DFT results

| Formula | Symmetry | Case | Theory | Remark | Surface energy [J/m²] |
|---|---|---|---|---|---|
| NiZr₂Si₂ | No. 12 | (010) slab, thickness t = 7.7 Å | DFT-LDA | doubtful: it includes the strain energy of another functional's geometry | 2.65 |
| Mg2CdSe3 | Cc | (010) surface, 12.7 Å film | DFT-LDA | doubtful: it includes the strain energy of another functional's geometry | 0.55 |
| VMoW₂O₈ | No. 65 | (010) slab, thickness t = 3.4 Å | r2SCAN meta-GGA | - | 1.08 |
| full-Heusler Pd₂MgSb | - | (110) slab, thickness t = 11.4 Å | DFT (PBEsol) | - | 0.86 |